Simulation summary

We ran r2SCAN on Cu3Zn2Al [Cmmm] (on the lattice of Au3Zn2Al) and found that its electronic density of states near the Fermi level (within about 0.2 eV) is 0.224 states/eV per atom.
When KZnSb [F-43m] is calculated with LDA, the Hill-averaged shear modulus G$_{H}$ is 14.27 GPa, the Young's modulus E in the Hill approximation is 38.06 GPa, the elastic stiffness coefficient c$_{11}$ is 87.34 GPa, the elastic stiffness coefficient c$_{12}$ is 13.58 GPa, the elastic stiffness coefficient c$_{44}$ is 6.60 GPa and the Poisson's ratio ν$_{H}$ in the Hill approximation is 0.334.